the aqueous cleavage of the In-O bond of In(OH)2(H2O)-OZn(OH)(H2O)2 (a cluster model of an oxide of In, Ga, Zn or Sn, such as IGZO or ITO) by HCl (3 further explicit waters, etchant at 1 mol/L, its parts already together, a path on which the metal first binds the new group) was studied in LC-ωPBE-D3(BJ)/SMD//B3LYP-D4 (remark: this method missed its lab check; the metal has fewer neighbors than in many solids, so may react far more easily than its film; the metal may hold too few waters; ωB97M-V's barriers on metals are below measured ones; forms with a further bridge, which can be much lower, were left out), where its Gibbs energy barrier at 25 °C (largest rise from the reactants or any minimum reached first) equals 27.3 kJ/mol and its log10 of the Eyring rate per bond in s⁻¹ (25 °C, 1 mol/L of preassociated etchant) equals 8.0.
Within RPBE//rev-vdW-DF2, the reaction cyclo[C(CH3)CHC(CH3)OSiO]* → SiOC(CH3)(CHC(CH3)(O))* on Rh(111) (remark: not checked against measurements) is found to have a reaction energy (each species adsorbed separately) of 1.00 eV.